{"formula": "ZnSnO3 glass", "case": "reaction Zn-O + H2 → Zn-H + H-O of one molecule with one Zn-O bond, one representative site: d(Zn–O) = 2.06 Å, attacked Zn neighbors 5 O, leaving O neighbors 2 Sn + 2 Zn, ∠Zn–O–X = 104°, 109°, 110° from this bond", "xc": "r2SCAN+rVV10", "remark": "this method missed its lab check on reaction energies; a learned potential made the glass; the search is unsure in glasses with a metal; reducing the cations instead may be far more favourable; the attacked bond doesn't fully break", "ΔG_rxn (25 °C, each gas at 1 bar) [eV]": 1.85, "ΔG_rxn (400 °C, each gas at 1 bar) [eV]": 2.35, "ΔG_rxn (900 °C, each gas at 1 bar) [eV]": 3.02}
{"formula": "wurtzite aluminium nitride", "sg": "P63mc", "case": "substitutional germanium impurity at the aluminum site neighboring a substitutional sulfur impurity at the nitrogen site, charge -1, spin 1/2, about Cs symmetry, nucleus: Al with 4 N at 1.86 to 1.91 Å, 3.18 Å from the atom with the most spin, mean of 2 alike", "xc": "DD-PBE0 on HSE06 geometries", "quadrupole coupling constant C_Q(²⁷Al) [MHz]": -3.35, "∫(ρ↑ − ρ↓) dV over the atom's Voronoi cell [electrons]": 0.006}
{"formula": "amorphous In-Ga-Zn oxide (In:Ga:Zn = 1:4:1)", "case": "O atom (bonded to 3 Ga; 2.70 Å from the defect) at interstitial H (charge -1; as a hydroxyl; nearest metals Ga at 2.5 Å, Zn at 2.5 Å, Ga at 2.5 Å, Ga at 2.5 Å and Ga at 2.7 Å)", "xc": "HSE06 on r2SCAN geometries", "remark": "such values missed their lab check; a learned potential made the glass; metals trap two of the electrons, and in HSE06 such forms are almost never as stable as charge +1; includes a lasting rearrangement of the glass", "C_Q(¹⁷O) [MHz]": 5.66}
{"formula": "amorphous In-Zn mixed oxide with a molar In-to-Zn ratio of 2:1", "case": "O atom (bonded to 4 In; 3.23 Å from the defect) at interstitial H (charge -1; as a hydroxyl; nearest metals Zn at 2.4 Å, In at 2.6 Å, In at 2.7 Å, Zn at 2.8 Å and In at 2.9 Å)", "xc": "LAK on r2SCAN geometries", "remark": "such values missed their lab check; a learned potential made the glass; it may ionize in a larger cell; metals trap two of the electrons, and in HSE06 such forms are almost never as stable as charge +1; includes a lasting rearrangement of the glass", "C_Q(¹⁷O) [MHz]": -2.54}
{"formula": "otherwise H-passivated Si(001)-(2×1) surface", "case": "gain peak (mostly the antisymmetric Ge-H stretch of GeH3 bonded to Ge) in the infrared difference spectrum (after less before, reacting groups only, field normal to the surface, 20 cm-1 line width) of the step Ge2H6(g) → Ge2H5* + H* (at the two atoms of one dimer (bare Si and bare Ge)), simulation cell of 2.4 nm²", "xc": "r2SCAN+rVV10", "remark": "the product may have lower forms", "harmonic vibrational wavenumber ν̃ [1/cm]": 2143}
{"formula": "reaction Mo((CH3)3CN)2(N(CH3)2)2* → Mo((CH3)3CN)(N(CH3)2)2* + (CH3)3CN* on Si-terminated Mo5Si3(110)", "xc": "r2SCAN+rVV10//rev-vdW-DF2", "remark": "the same calculation in rev-vdW-DF2 missed its lab check", "intrinsic activation energy of the surface step, from the adsorbed reactant [eV]": 0.98, "transition-state energy relative to the gas-phase reactant [eV]": -1.62}
{"formula": "monoclinic hafnium dioxide", "sg": "P21/c", "case": "substitutional calcium impurity at the hafnium site neighboring a substitutional nitrogen impurity at the oxygen site, charge +3, on the O site with 3 Hf at 2.04 to 2.14 Å, atom: O with 1 N at 1.40 Å, 2 Hf at 2.21 to 2.44 Å and 1 Ca at 2.43 Å, 1.4 Å from the defect", "xc": "PBEsol ΔSCF on r2SCAN geometries", "remark": "such values missed their lab check", "O 1s binding energy shift with respect to the corresponding site in the pristine bulk [eV]": 3.17, "ΔE_B(O 1s) relative to the perfect-crystal O site average [eV]": 2.94}
{"formula": "HF-induced Ga–O cleavage of Ga(OH)2(H2O)–OZn(OH)(H2O)2 in the aqueous phase (cluster representing an oxide of In, Ga, Zn or Sn, such as IGZO or ITO)", "case": "3 additional explicit water molecules, 1 M etchant, pathway in which the metal first binds the incoming group", "xc": "r2SCAN-D4/SMD//B3LYP-D4", "remark": "this method missed its lab check; the change with temperature is unreliable; the metal has fewer neighbors than in many solids, so may react far more easily than its film; the metal may hold too few waters; ωB97M-V's barriers on metals are below measured ones; forms with a further bridge, which can be much lower, were left out", "log10 of the reaction rate per bond in 1/s from the Eyring equation at 80 °C with 1 M etchant": 7.5}
{"formula": "RuO4 on the fluorinated (111) surface of bixbyite In2O3 carrying 3.4 bridging F atoms per nm²", "case": "0.56 intact molecules per nm²", "xc": "r2SCAN+rVV10", "remark": "not checked against measurements", "E_ads (negative for stable adsorption) [eV]": -1.03}
{"formula": "initially bare Cu(111), then modified (added H: 27.3 per nm²)", "case": "recoil ejection of Cu from the surface, kick along the outward normal to the Cu atom, which has 9 Cu-Cu and 4 Cu-H bonds to the surface and lies 0.98 Å below the highest atom, 0.66 nm² cell at 0 K, one trajectory after a recoil of 6.027 eV, the departing fragment being the kicked atoms with any ligands that hung on them, less any that have broken away", "xc": "r2SCAN molecular dynamics", "remark": "may be off, as the trajectory didn't conserve energy well", "Δz_frag at t = 13.58 fs [Å]": 0.58, "Δz_frag at t = 24.33 fs [Å]": 1.03, "Δz_frag at t = 37.48 fs [Å]": 1.56, "Δz_frag at t = 50.68 fs [Å]": 2.05, "Δz_frag at t = 66.08 fs [Å]": 2.55, "Δz_frag at t = 83.69 fs [Å]": 3.04}
{"formula": "InGaZnO4 (indium gallium zinc oxide)", "sg": "P2/m", "case": "substitutional tungsten impurity at the indium site neighboring the fluorine interstitial, cation-ordered model, 6-fold O-coordinated In site, mean neighbour distance 2.19 Å, spin moment 0 μB at charge +2 and 1 μB at charge +1, higher-energy local minimum at charge +1", "xc": "DD-r2SCAN", "generalised configuration coordinate offset ΔQ between the +2 and +1 charge states [amu^½ Å]": 3.08, "largest atomic displacement between the +2 and +1 charge states [Å]": 0.17}
{"formula": "Ga2O3 in the amorphous phase", "case": "O atom (bonded to 3 Ga; 2.79 Å from the defect) at an O vacancy holding one H (charge -1; as H on metal; the missing O was bonded to 3 Ga; nearest metals Ga at 1.4 Å, Ga at 1.7 Å, Ga at 2.1 Å, Ga at 3.1 Å and Ga at 3.5 Å)", "xc": "r2SCAN", "remark": "such values missed their lab check; a learned potential made the glass; metals trap two of the electrons", "C_Q(¹⁷O) [MHz]": 6.18, "electric field gradient asymmetry parameter": 0.11}
{"formula": "pristine Ru(0001) after an uptake of 1.3 O atoms nm⁻²", "case": "recoil ejection of O from the surface, outermost O atom with 3 O-Ru bonds to the surface, recoil along the outward surface normal, 0.76 nm² cell, 0 K", "xc": "r2SCAN molecular dynamics", "remark": "not checked against measurements", "estimated residual outward kinetic energy of O after escape, for a recoil energy of 6.549 eV [eV]": 0.19, "estimated residual outward kinetic energy of O after escape, for a recoil energy of 8.959 eV [eV]": 2.66}
{"formula": "NiSi2", "sg": "Fm-3m", "case": "neutral Si vacancy", "xc": "r2SCAN", "remark": "not checked against measurements", "defect formation energy with the Si chemical potential set to bulk Si [eV]": 0.17}
{"formula": "GaN(0001) at an Cl coverage of 3/4 relative to the outermost Ga atoms", "case": "one impact of a neutral 25 eV Ar atom, 0° incidence, targeted 0.1 Å from the highest atom, which is Cl, passing 0.13 Å from Cl 2.1 Å over the top and 0.40 Å from Ga level with the top, 0 K slab", "xc": "r2SCAN molecular dynamics", "remark": "not checked against measurements; the total energy wasn't well conserved; one trajectory, not a mean", "kinetic energy of the reflected argon atom [eV]": 2.32, "fraction of incident energy retained by the reflected Ar [%]": 9.3}
{"formula": "inward diffusion of P at the Si/Ti-terminated TiSi(210) surface", "case": "axes b < c < a, 1.0 P atoms/nm², from its most stable site on the surface to that up to 2.15 Å deep", "xc": "BEEF-vdW on rescaled rev-vdW-DF2 geometries", "remark": "not checked against measurements; a lower route may have been missed; the saddle leads to a state with a displaced host atom", "overall electronic energy barrier (w/o ZPVE) [eV]": 2.98}
{"formula": "surface-fluorinated monoclinic HfO2(-111) (F coverage: 18.3 atoms/nm²)", "case": "reaction HfCl* + F* + HCl(g) → HfCl2* + HF(g) at a top Hf atom (originally bonded to 6 F; already out on the surface, 6.3 Å from its lattice site), rebuilt surface structure, A_cell = 1.31 nm²", "xc": "HSE06-D3(BJ)//r2SCAN+rVV10", "remark": "not checked against measurements; the surface has many rebuilt forms, and lower ones may exist; the surface is metastable, as it has a lower form", "energy change on ligand uptake [eV]": 0.15}
{"formula": "InAlP2", "sg": "P-4m2", "case": "substitutional zirconium impurity at the indium site", "xc": "DD-RSH-CAM", "remark": "a lower state may be missing; a charge may not be stable; a further charge may be stable; this method missed its lab check", "lowest thermodynamically stable charge state [e]": -1}
{"formula": "gaseous PO(OMe)2", "case": "name: dimethoxooxophosphorus", "xc": "binary-encounter-Bethe (BEB) theory on G0W0 levels//ωB97X-D3(BJ)", "remark": "not checked against measurements", "k_iz (Maxwellian, T_e = 2 eV) [m³/s]": 2e-16, "k_iz (Maxwellian, T_e = 3 eV) [m³/s]": 1.9e-15, "k_iz (Maxwellian, T_e = 5 eV) [m³/s]": 1.4e-14, "k_iz (Maxwellian, T_e = 10 eV) [m³/s]": 8.1e-14}
{"formula": "SiF3 adsorbate on RuSi(110) in the CsCl structure, terminated by both Ru and Si, carrying 12.3 preadsorbed F per nm²", "case": "A = 0.97 nm²", "xc": "optB88-vdW//rev-vdW-DF2", "remark": "the same calculation in rev-vdW-DF2 missed its lab check on clean surfaces; the surface itself rearranges; the layer rearranges into a lower form than its reference; an adsorbed state may be short-lived; the layer has a lower arrangement that the search missed; may include a further rebuilding of the surface", "ΔE_f (vs. HF(g), SiH4(g), H2(g)) [eV]": -3.99}
{"formula": "monoclinic zirconium oxide", "sg": "P21/c", "case": "substitutional manganese impurity at the zirconium site, charge +2, spin 1/2, about C1 symmetry, nucleus: O with 1 Mn at 2.00 Å and 3 Zr at 2.21 to 2.64 Å, 2.0 Å from the atom with the most spin", "xc": "DD-PBE0 on HSE06 geometries", "remark": "the ground state is unsure; may be spin-contaminated", "¹⁷O Fermi contact term [MHz]": 14.1, "¹⁷O anisotropic HFCC A_aniso (A∥ = A_iso + 2A_aniso) [MHz]": -11.3, "oxygen-17 quadrupole coupling constant (QCC) [MHz]": -3.13, "∫(ρ↑ − ρ↓) dV over the atom's Voronoi cell [electrons]": -0.076}
{"formula": "Ta(110) clean surface", "case": "reaction Ti(NMe2)4 → Ti(NMe2)3* + NMe2* (dissociative adsorption), surface supercell of 1.23 nm²", "xc": "r2SCAN+rVV10", "ZPE(TS) − ZPE(adsorbed state) [eV]": 0.00, "difference in zero-point energy between the transition state and the separated reactants [eV]": -0.06, "zero-point vibrational energy (ZPVE) correction to the adsorption energy of the reactant before it reacts [eV]": -0.07, "zero-point energy correction to the reaction energy from the separated reactants to the product [eV]": -0.05}
{"formula": "crystalline MnCl2", "sg": "R-3m", "case": "etch reaction MnCl2(s) + HI(g) → MnClI(g) + HCl(g)", "xc": "HSE06-D3(BJ)//r2SCAN+rVV10", "remark": "only r2SCAN+rVV10 has a lab check's verdict", "overall ΔE per removed atom [eV]": 2.25}
{"formula": "BaF2 (barium difluoride)", "sg": "Fm-3m", "case": "CaF2-type, under pure shear stress on (001) along [100]", "xc": "r2SCAN", "remark": "not checked against measurements; in r2SCAN an instability sets in before the peak", "engineering shear strain γ at the ideal shear strength [%]": 38.5}
{"formula": "a-SiO2 surface at a free OH coverage of 1.4 per nm²", "case": "one impact of a neutral 50 eV Ar atom, angle of incidence 30° (normal = 0°), 1.65 Å from O 0.6 Å below the top and 1.90 Å from Si 1.2 Å below the top, 0 K, depth below the topmost host atom, negative for positions above it", "xc": "r2SCAN molecular dynamics", "remark": "one trajectory, not a mean; a learned potential made the glass", "potential energy change ΔV at 26.7 fs along the trajectory [eV]": 3.28, "potential energy change ΔV at 31.2 fs along the trajectory [eV]": 3.32, "potential energy change ΔV at 53.6 fs along the trajectory [eV]": 11.98, "potential energy change ΔV at 60.5 fs along the trajectory [eV]": 22.37, "potential energy change ΔV at 96.5 fs along the trajectory [eV]": 29.57, "potential energy change ΔV at 240.5 fs along the trajectory [eV]": 20.24}
{"formula": "additional silver atom in the amorphous Si4O5N2 matrix", "case": "net charge 0, mean of the cells", "xc": "DD-PBE0 on r2SCAN geometries", "remark": "not checked against measurements; a learned potential made the glass; charge or spin leaves the guest in some cells", "barrier for 10 Å migration out of its deepest site [eV]": 1.91}
{"formula": "anatase TiO2 (I41/amd) with H/(H+O) = 1.56% (9.1×10²⁰ cm⁻³)", "case": "periodically doped with neutral impurities, r2SCAN cell parameters from before doping, excluding SOC", "xc": "TASK on r2SCAN geometries", "remark": "not checked against measurements", "doping-induced valence band edge shift (aligned at the host cores) [eV]": -0.052, "retained spectral weight at the valence band maximum (VBM) [%]": 95, "percentage contribution of hydrogen to the valence band maximum (VBM) [%]": 0.1, "change in CBM energy due to doping, with the host atom cores as reference [eV]": 0.047, "unfolded weight at the conduction band edge E_c [%]": 99, "projection of the CBM state onto H [%]": 0.0}
{"formula": "oxygen vacancy near the interface between nitrided SiO2 and the polar faces of 4H-SiC", "case": "0.6 Å into the amorphous SiO2 from interface 2, the C face, (000-1), of 4H-SiC against nitrided SiO2, total charge 0, reaction: Si-C + H2O → Si-OH + H-C", "xc": "HSE06 + transition-state theory with a kT/h prefactor", "remark": "one path at one site in one model; an end point may not be fully relaxed; may include a change elsewhere in the stack; not checked against measurements", "log10 of the reverse-reaction rate per second with zero-point vibrational energy correction, 125 °C": -12.3, "log10 of the reverse-reaction rate per second with zero-point vibrational energy correction, 400 °C": -1.8}
{"formula": "alpha-aluminium oxide", "case": "substitutional yttrium impurity at the aluminum site neighboring the oxygen vacancy, ground-state structure at each charge state q", "xc": "HSE06", "remark": "the supercell may bias an open shell's anisotropy; not checked against measurements", "CTL (+1/0) referenced to the valence band edge, cell volume changed hydrostatically by -1.5% [eV]": 4.296, "CTL (+1/0) referenced to the valence band edge, cell volume changed hydrostatically by +1.5% [eV]": 4.301, "(+1/0) charge transition level above the VBM at -2% biaxial strain in the (001) plane [eV]": 4.265, "(+1/0) charge transition level above the VBM at +2% biaxial strain in the (001) plane [eV]": 4.148, "ε(+1/0) − E_VBM for the lowest-energy orientation under [100] uniaxial stress at -1% strain [eV]": 4.305, "ε(+1/0) − E_VBM for the lowest-energy orientation under [100] uniaxial stress at +1% strain [eV]": 4.281}
{"formula": "zinc-blende GaAs", "sg": "F-43m", "case": "O on As's site next to Te on As's site, charge +1, spin 1/2, about C1 symmetry, nucleus: O with 3 Ga at 1.97 to 2.02 Å, part of the defect, 3.04 Å from the atom with the most spin", "xc": "r2SCAN on HSE06 geometries", "remark": "this charge is never the stable one; in a test radical the isotropic part was over 25% off the all-electron value", "¹⁷O Fermi contact term [MHz]": -144, "¹⁷O anisotropic HFCC A_aniso (A∥ = A_iso + 2A_aniso) [MHz]": -6.18}
{"formula": "amorphous Ga-Zn mixed oxide with a molar Ga-to-Zn ratio of 2:1", "case": "O atom (bonded to 2 Ga and 1 Zn; 3.63 Å from the defect) at an O vacancy holding one H (charge +1; as H on metal; the missing O was bonded to 3 Ga; nearest metals Ga at 1.7 Å, Ga at 2.1 Å, Ga at 3.0 Å, Ga at 3.0 Å and Zn at 3.1 Å)", "xc": "HSE06 on r2SCAN geometries", "remark": "such values missed their lab check; a learned potential made the glass", "C_Q(¹⁷O) [MHz]": 5.30}
{"formula": "As2Se3 glass", "case": "reaction Se-Se + H2O → Se-OH + H-Se of one molecule with one Se-Se bond, d(Se–Se) = 2.37 Å for a single typical bond, attacked Se: 1 Se, 1 As, leaving Se: 1 Se, 1 As, 101° to the bond", "xc": "rev-vdW-DF2 on r2SCAN+rVV10 geometries", "remark": "the same calculation in r2SCAN+rVV10 missed its lab check on reaction energies; a learned potential made the glass", "Δ_rE relative to the infinitely separated molecule and glass, negative if exoergic [eV]": 1.03}